[hybrid DFT (HSE06)] orthorhombic IrPdSi2(010) surface (space group #26), 18.2 Å thick: DOS near EF (about ±0.2 eV) = 0.156 states/eV per atom
[hybrid DFT (HSE06)] FeSi2 (space group P4/mmm), (110) surface, 9.5 Å film: DOS near EF (about ±0.2 eV) = 0.269 states/eV per atom
[hybrid DFT (HSE06)] triclinic Sn2HgBi2(100) surface (space group #2), 4.4 Å thick (remark: doubtful): DOS near EF (about ±0.2 eV) = 0.503 states/eV per atom
[DFT-PBEsol] hexagonal RhPdAs(10-10) surface (space group #189), 11.1 Å thick: DOS near EF (about ±0.2 eV) = 0.409 states/eV per atom
[DFT (r2SCAN)] monoclinic Ti3Ni2Si4 (space group #12): DOS near EF (about ±0.2 eV) = 0.466 states/eV per atom
[r2SCAN+rVV10+SOC] orthorhombic TaMoB(001) surface (space group #63), 7.9 Å thick: DOS near EF (about ±0.2 eV) = 0.627 states/eV per atom
[DFT (r2SCAN)] monoclinic RuNiGeSi(100) surface (space group #4), 13.9 Å thick: DOS near EF (about ±0.2 eV) = 0.422 states/eV per atom
[hybrid DFT (HSE06)] Sr6Sb3O2, (101) thin film, ~15 Å thick, indexed on the ordered crystal's axes, outermost O replaced by C: DOS near EF (about ±0.2 eV) = 0.617 states/eV per atom
[DFT (r2SCAN)] orthorhombic W2NiB2(010) surface (space group #71), 6.8 Å thick (remark: doubtful): DOS near EF (about ±0.2 eV) = 0.307 states/eV per atom
[HISS] Au5In2Sb2 (space group P-3m1): DOS near EF (about ±0.2 eV) = 0.360 states/eV per atom
[EV93] tetragonal Nb5IrRh4(101) surface (space group #123), 8.4 Å thick (remark: doubtful): DOS near EF (about ±0.2 eV) = 0.956 states/eV per atom
[DFT (r2SCAN)] MgZr3N4 (space group I4/mmm), (100) surface, 11.3 Å film: DOS near EF (about ±0.2 eV) = 0.259 states/eV per atom
[vdW-DF-cx] orthorhombic Ba2GaSe(001) surface (space group #63), 6.8 Å thick: DOS near EF (about ±0.2 eV) = 0.550 states/eV per atom
[BEEF-vdW] tetragonal TaNb2Ge2 (space group #127): DOS near EF (about ±0.2 eV) = 0.588 states/eV per atom
[r2SCAN+rVV10] orthorhombic CoPd2Ni5 (space group #71): DOS near EF (about ±0.2 eV) = 0.955 states/eV per atom, degree of spin polarisation around EF = -68.87 %, maximum atom-resolved spin moment = 2.055 μB
[DFT (LDA)] tetragonal RhPt3(110) surface (space group #123), 7.8 Å thick (remark: doubtful): DOS near EF (about ±0.2 eV) = 1.847 states/eV per atom